Calculated properties

formula  case  theory  remark  defect-induced Si 2p BE shift in the initial-state approximation (one atom, 3.9 Å from the defect center) [eV]  defect-induced Si 2p BE shift in the initial-state approximation (one atom, 4.0 Å from the defect center) [eV]  defect-induced Si 2p BE shift in the initial-state approximation (one atom, 4.1 Å from the defect center) [eV]  defect-induced O 1s BE shift in the initial-state approximation (one atom, 4.1 Å from the defect center) [eV]  defect-induced Si 2p BE shift in the initial-state approximation (one atom, 4.3 Å from the defect center) [eV]
SiO2 on Si(001) (model 3)  Si vacancy (charge +1; spin moment 1 μB; 0.6 Å into the Si from the interface; nearest its centre are O at 1.8 Å, Si at 1.8 Å and O at 1.8 Å) in a stack  PBEsol on HSE06 geometries  atoms' shifts narrowly missed their lab check; one small model of the interface; includes a wider rearrangement of the stack; atoms move off their sites; not converged with the cell's size  0.53  0.57  0.25  0.36  0.89